Calculated properties

Compound; System; Method; Remark; Length of the shortest adsorbate-to-surface Cl-Sr bond [Å]; Length of the shortest adsorbate-to-surface Al-O bond [Å]; Largest Δr(Al–Cl) upon adsorption [Å]
AlCl₃/SrO-terminated tetragonal SrTiO₃(001) (clean); coverage 0.83 per nm², intact; r²SCAN+rVV10; the real surface's reconstruction is left out; 3.05; 1.71; 0.105